Calculated properties

Calculations on alpha-Fe with r2SCAN yield a DOS near E<sub>F</sub> (about ±0.4 eV) of 0.766 states/eV per atom, a near-E<sub>F</sub> spin polarization of -64.43 % and a maximum spin magnetic moment on a single atom of 2.692 μB. Experimentally, it has an ordered moment of 2.2 μB (for Fe, polarized neutron diffraction). Calculations on WTa<sub>3</sub>O<sub>8</sub>(010) (Cmmm, no. 65) (10.6 Å thick film) with PET-OMat-S (machine-learned potential) yield a surface formation energy of 1.21 J/m2. Calculations on the neutral Zr vacancy (VZr) (8-fold site) in Zr<sub>3</sub>GeO<sub>8</sub> (I-42m, no. 121) (periodic cell with 24 atoms) with PBE (remark: doubtful) yield a total magnetic moment per cell of 4 μB. Calculations on InGaAlP<sub>3</sub>(010) (Cm, no. 8) (8.0 Å thick film) with revPBE+D3(BJ) yield an electron affinity of 3.99 eV. Calculations on Nb<sub>2</sub>VSi<sub>6</sub>(001) (C222, no. 21) (19.5 Å thick film) with PBEsol yield a mean nearest-neighbor separation of 2.518 Å, a vertical distance between the film's topmost and bottommost nuclei of 17.27 Å and a shortest interatomic distance of 2.487 Å. With PBEsol, we obtain for the neutral W vacancy (VW) (site 2 of 2) in WMoN<sub>2</sub> (P3m1, no. 156) (periodic cell with 32 atoms) a mean radial displacement of the defect's first coordination shell (positive outward) of -0.006 Å and a maximum displacement of a host atom from its unrelaxed position of 0.112 Å. Calculations on a sheet of Sb<sub>2</sub>S<sub>3</sub> with PBEsol+D3(BJ) yield an electron affinity of 4.15 eV. With GLLB-SC, we obtain for WSeTe (P-3m1, no. 164) a calculated E<sub>g</sub>^dir of 1.457 eV. Calculations on NbMo(010) (Cmmm, no. 65) (9.2 Å thick film) with PET-OMat-S (machine-learned potential) yield a surface formation energy of 2.38 J/m2. Calculations on the (10-10) surface of δ′-NbN (P63/mmc) (12.9 Å film) with PBE yield a mean nearest-neighbor separation of 2.179 Å, a vertical distance between the film's topmost and bottommost nuclei of 11.66 Å and a shortest interatomic distance of 2.135 Å. With PET-OMAD-S (machine-learned potential), we obtain for Mo<sub>9</sub>B<sub>5</sub>P (C2/m, no. 12) (widely separated impurity pair) a pair binding energy (negative = bound) of -0.149 eV. Calculations on Sb replacing Te (SbTe) in Ga<sub>2</sub>TeSe (P-6m2, no. 187) (substitution level 1/8) with PBE+D3 (remark: doubtful) yield a total magnetic moment per cell of 0.000 μB and a maximum spin magnetic moment on a single atom of 0.000 μB. With HSE06@PBE, we obtain for a sheet of In<sub>2</sub>Te<sub>5</sub> (Cmc2<sub>1</sub>, no. 36) (layer number N = 1) a calculated electronic band gap of 1.65 eV. Calculations on the neutral Ni vacancy (VNi) (site 2 of 3) in Pt<sub>5</sub>Ni<sub>3</sub>Ge<sub>2</sub>Si<sub>6</sub> (Pm, no. 6) (32-atom supercell, referenced to the pure elements) with WC (remark: doubtful: it includes the strain energy of another functional's geometry) yield a formation enthalpy of 1.62 eV. With LDA, we obtain for FePd2Co3Ni3 (P31m) (remark: doubtful: it includes the strain energy of another functional's geometry) a formation energy from the elements of 0.07 eV/atom. With HSE06, we obtain for Mg<sub>5</sub>ZnO<sub>6</sub>(010) (Cmmm, no. 65) (19.0 Å thick film) a calculated electronic band gap of 3.96 eV.